First-principles data

Ni3TlO6 (C2/m); r2SCAN+U; enthalpy of formation: -0.89 eV per atom
GaCo2Sr2C (Immm); r2SCAN; enthalpy of formation: -0.13 eV per atom